First-principles data

ordered NiGa0.5Al0.5 in P4/mmm, tetragonal was studied in DFT-r2SCAN, where its formation enthalpy equals -0.54 eV atom⁻¹.